Compound & Symmetry & System & Functional & Remark & Result & observed \\
\hline
Ba$_{2}$O$_{6}$PbSn & Fm$\bar{3}$m, No. 225 & - & WC & - & computed energy gap 0.00 eV & - \\
AlInO$_{3}$ & Cm, No. 8 & - & PBE & doubtful & cell length a 12.41 Å; lattice parameter β (conventional cell) 97.87 degrees; average distance from In to its 4 nearest neighbors 2.109 Å & - \\
AsGa & - & (110) surface plane, 8.1 Å thick layer & PBE & - & surface energy per unit area 0.56 J/m² & surface energy 0.87 J/m² ((110) face, fracture energy, fracture experiments) \\
Al$_{4}$N$_{3}$P & P3m1, No. 156 & (11$\bar{2}$0) surface plane, 8.2 Å thick layer & r2SCAN & - & surface energy per unit area 0.99 J/m² & - \\
NbZrCN & P4/mmm & neutral C interstitial, 32-atom cell & PBEsol & - & largest host-atom relaxation distance 0.350 Å & - \\
AlInPt & I$\bar{4}$m2, No. 119 & Ag$_{\mathrm{Pt}}$, +3.6% equibiaxial strain parallel to (001), Ag doping level 12.5% & PBEsol & - & cell length a 4.510 Å; c lattice constant 5.949 Å; avg. dopant–NN distance (8 neighbors) 2.787 Å; lattice volume change on a per-atom basis 0.784 % & - \\
ZnTe & P63mc & (10-10) surface, 12.4 Å film & PBEsol & - & computed energy gap 0.47 eV & bulk ZnTe (zinc blende, F-43m): band gap 2.25 eV \\
MgZn2Te3 & P3m1 & neutral O interstitial, 24-atom cell, from the pure elements & MACE-MPA-0+D3(BJ) (machine-learned potential) & - & defect formation energy -1.76 eV & - \\